Computed values

compound; space group; case; theory; remark; average volume per atom [Å³/atom]
FeMn3Ni6Pt2; Pmm2; -; PBEsol; -; 11.8
FHMg; I41md; -; PBEsol; -; 10.6
CdMg2MnSeTe3; Pm; -; r2SCAN; not the ground state; 31.8
PbMn4Se2Te3; I-4m2; -; r2SCAN; -; 31.9
AlSnTa4; I422; -; LDA; -; 17.5
Co2Si3W; P-4m2; -; PBEsol; -; 13.3
Mg2SnTe4; I-42m; -; PBEsol; -; 34.9
Al4Ni3Ru; P4/mmm; -; HSE06; -; 12.1
HfMo3N4; C2/m; -1% uniaxial strain along [001]; PBEsol; -; 10.2
Cr3Ni5; Cmmm; -; LDA; doubtful; 10.3
Sn2SeTe; Pmn21; -; r²SCAN+rVV10; -; 29.9
NbS3Se5W3; P3m1; -; rev-vdW-DF2; -; 19.9